DFT results

Compound	Symmetry	Method	Result
CaSc3Fe	Pm-3m	r²SCAN	mean Bader basin volume (Ca) 18.1 Å³; mean Bader basin volume (Sc) 19.6 Å³; mean Bader basin volume (Fe) 48.2 Å³
As2O3	P21	r²SCAN+rVV10	mean Bader basin volume (As) 17.2 Å³; mean Bader basin volume (O) 15.1 Å³